Crystal; Space group; Functional; Remark; Formation energy [eV/atom]
Al4InCu5; P4/mmm, No. 123; optB86b-vdW; doubtful: it includes the strain energy of another functional's geometry; -0.1
BaPdCuGa; R3m; rev-vdW-DF2; -; -0.4
Ga2PdRu; P4/mmm, No. 123; HSE06; doubtful: it includes the strain energy of another functional's geometry; -0.7
NaPd3B; P6/mmm; r2SCAN; -; -0.3
CuSiNS; P63mc, No. 186; BEEF-vdW; -; 0.5
Be3Cd2STe4; R3m, No. 160; PET-MAD-S 1.6+D3(BJ) (machine-learned potential); -; -0.5
ScTeSe; Cm, No. 8; LDA; -; -1.2
Ir7Mo; Fm-3m, No. 225; r2SCAN; -; -0.1
Al2Mg2Ca; I4/mmm, No. 139; PET-OMat-S (machine-learned potential); -; -0.1
CaLi2Si; F-43m, No. 216; PET-OMat-S (machine-learned potential); -; -0.3
TiMo2HfN2; Pm, No. 6; PBEsol; -; -1.0
Al3In2CuY3; P-62m, No. 189; HSE06; -; -0.6
GaZnBa; P-6m2, No. 187; HSE06; -; -0.3
Al2Cd2SiGeN6; P1, No. 1; PBEsol; -; -0.7
Zn8SeTe7; P-4m2, No. 115; PBEsol+D3(BJ); -; -0.3
PdCu4Au; F-43m, No. 216; PBEsol; -; 0.0
PdTiSi; P-6m2, No. 187; vdW-DF; -; -0.6
BaLiSn; P63/mmc; PBEsol; -; -0.5
CoAl5Ta2; Cmmm, No. 65; optB86b-vdW; "not the ground state; doubtful: it includes the strain energy of another functional's geometry"; -0.2
Rh4ZrMg3; P4/mmm, No. 123; LDA; -; -0.7
NaZn2AlO4; I-42m; PBEsol; -; -2.0
Sc2SbTe; R-3m; SOGGA; -; -1.1
ScCaGe2; Amm2, No. 38; r2SCAN; -; -0.7
Ni6SiAs; P4/mmm, No. 123; PET-OMat-S (machine-learned potential); -; -0.3
Rb2PbI4; C2/m; PBEsol; -; -1.3
LiLaNI; R3m; PET-OMAD-S+D3(BJ) (machine-learned potential); -; -1.3
Sn4Au4La2SrBa; C2/m, No. 12; WC; -; -0.8
IrPd3GeSi3; R3, No. 146; r2SCAN+rVV10; -; -0.3
Zn2CdMg; I-4m2, No. 119; PET-OMat-S (machine-learned potential); -; 0.0
InTlSe2; R3m, No. 160; PBEsol; -; -0.5
ZnRb2SiTe4; I-42m, No. 121; PET-OMAD-S (machine-learned potential); -; -0.6
GaTaSc; P4/nmm, No. 129; SevenNet-l3i5 (machine-learned potential); -; -0.3